r²SCAN+rVV10 gives the etch step (*O)2SiF(OH) + HF(g) → (*O)2SiF2 + H2O(g) (HF replacing OH) on (0001) face of alpha-quartz SiO<sub>2</sub> bearing 9.7 geminal silanols per square nanometer (lateral cell size: 1.44 nm²) (remark: charges from the smooth valence density) a Bader charge Q<sub>B</sub> (reacting Si, TS) of 3.27 e, a Bader charge Q<sub>B</sub> (reacting O, TS) of -1.47 e, a Bader charge Q<sub>B</sub> (reacting F, TS) of -0.80 e and a Bader charge Q<sub>B</sub> (reacting H, TS) of 0.70 e.